Simulation summary

Formula & Theory & Remark & Thermochemical threshold energy at 0 K [eV] \\
\hline
gas-phase dissociative ionization e⁻ + SnH3(SMe) → SnH2(SMe)⁺ + H + 2 e⁻ & B2GP-PLYP-D3(BJ)//ωB97X-D3(BJ) & not checked against measurements & 9.97 \\
dissociative electron ionisation of an isolated RhO(OH) molecule into RhO⁺, neutral OH and 2 outgoing electrons & B2GP-PLYP-D3(BJ)//ωB97X-D3(BJ) & not checked against measurements & 11.74 \\
dissociative electron capture by gaseous XeF₄ to give XeF₃ + F⁻ & r2SCAN-D4//ωB97X-D3(BJ) & not checked against measurements & -0.88 \\
gas-phase ion-pair formation e⁻ + MoPhCl5 → MoPhCl4⁺ (rearranged) + Cl⁻ + e⁻ & r2SCAN-D4//ωB97X-D3(BJ) & not checked against measurements & 5.71 \\
gas-phase dissociative electron attachment e⁻ + GeCl3(NHMe) → GeCl2(NHMe)⁻ + Cl & r2SCAN-D4//ωB97X-D3(BJ) & not checked against measurements & 0.80 \\
the gas-phase ion-pair formation e⁻ + SeF6 → SeF5⁺ + F⁻ + e⁻ & CCSD(T)//ωB97X-D3(BJ) & not checked against measurements & 11.19 \\
dissociative electron ionisation of isolated Mo(CO)₄(PF₃) (products: Mo(CO)₃(PF₃), CO⁺, 2 e⁻) & B2GP-PLYP-D3(BJ)//ωB97X-D3(BJ) & not checked against measurements & 15.76 \\
gas-phase ion-pair formation e⁻ + Ge(NHMe)(NEtMe) → Ge(NHMe)⁻ + NEtMe⁺ (rearranged) + e⁻ & B2GP-PLYP-D3(BJ)//ωB97X-D3(BJ) & not checked against measurements; a ground state's spin is unsure & 8.09 \\